Calculated properties

According to DFT-r2SCAN, the cubic Sc2RuRh (111) surface (Fm-3m) has a work function of 3.72 eV.
At the DFT-r2SCAN level, the (112) surface of TiPd2Cu (I4/mmm) shows a work function of 4.63 eV.
According to DFT-r2SCAN, the tetragonal Fe4Pt5 (301) surface (I4/mmm) has a work function of 5.11 eV.
According to DFT-r2SCAN, the trigonal Pt3Be2 (10-13) surface (P-3m1) has a work function of 5.03 eV.